{"formula": "product complex of the gas-phase reaction Hf(N(CH3)2)4 + Si(NH2)4 → Hf(NHSi(NH2)3)(N(CH3)2)3 + HN(CH3)2", "case": "singlet; second reactant: a molecular model of an amino group; surface modeled: silicon nitride", "xc": "ωB97M-V//ωB97X-D3(BJ)", "remark": "not checked against measurements", "ΔH_298 with respect to the isolated reactants [kJ mol⁻¹]": -112.1}
{"formula": "a-Ta2O5 (4.7 OH/nm²)", "case": "reaction Hf(NO3)4 → Hf(NO3)3* + NO3* (with one of the surface's OH pulled off it and onto the Hf), A = 1.27 nm², P = 10 Pa", "xc": "transition-state theory on rev-vdW-DF2//r2SCAN+rVV10", "remark": "this method missed its lab check on sticking probabilities; one patch of a glass that a learned potential made; the product can fall back, so it assumes a further step that takes 1 s; the slab has a lower form; with estimated vibrations", "base-10 logarithm of the per-site net rate in s⁻¹ at 150 °C, assuming no competing reactions": -5.4, "base-10 logarithm of the per-site net rate in s⁻¹ at 250 °C, assuming no competing reactions": -4.3, "base-10 logarithm of the per-site net rate in s⁻¹ at 350 °C, assuming no competing reactions": -4.5, "base-10 logarithm of the per-site net rate in s⁻¹ at 450 °C, assuming no competing reactions": -6.1}